DFT results

r2SCAN+rVV10 predicts that TlInS2-II in R-3m has a ρ_calc of 6.69 g/cm^3, an energy relative to competing phases of -27 meV/atom and an energy of cohesion of 3.50 eV per atom. HSE gives MgGa2Ge2O8 in P21/c a calculated smallest direct band-gap energy Eg,dir of 4.98 eV and a ρ_calc of 4.35 g/cm^3. HSE gives Tl3SrCl5 in Cm a calculated VBM–CBM gap of 3.88 eV. linear response in PBEsol gives Nb3TcH8 in Pm-3m an electron-phonon interaction constant λ of 0.42. r²SCAN predicts that ZnPt3O6 in Cmmm has a heat of formation of -0.85 eV per atom. r2SCAN+rVV10 predicts that ordered Cs1.5Rb0.5O in R-3m has a net spin moment of 0.00 μ_B/atom. r2SCAN+rVV10 gives LaAlBr in P-3m1 a net spin moment of 0.00 μ_B/atom. r²SCAN gives BaB2Se4 in I422 (temperature: 300) a maximum directional lattice thermal conductivity at room temperature from the Boltzmann transport equation with r2SCAN of 10.29 W/m·K, an average LTC at room temperature excluding isotope scattering, from r2SCAN Boltzmann transport calculations of 4.90 W/m·K, a four-phonon contribution to the total scattering rate of heat-carrying phonons at room temperature (BTE, r2SCAN) of 7 % and a mean free path above which phonons carry half of the heat at room temperature (Boltzmann transport, r²SCAN) of 22.5 nm.